Crystal, Space group, Functional, Remark, Electron effective mass [m0]
Ba2CaH6, Fm-3m, vdW-DF3-opt2, -, 0.40
SnCu2Cl6, "R3, #146", r2SCAN+D3(BJ)-ATM+SOC, -, 0.51
Na2KAs, "Fm-3m, #225", TASK, -, 0.22
Na2HOCl, P21/m, r2SCAN+D3(BJ)-ATM, -, 0.44
SnGa2MgN4, "I-42m, #121", DFT-LDA, -, 0.15
AgScSrTe3, "Cmcm, #63", DFT (PBEsol), doubtful: the gap is so narrow that the bands may be inverted, 0.62
LiRbTeBr6, "P312, #149", DFT (PBEsol), -, 1.57
TlHCl2, "R-3m, #166", WC, -, 0.65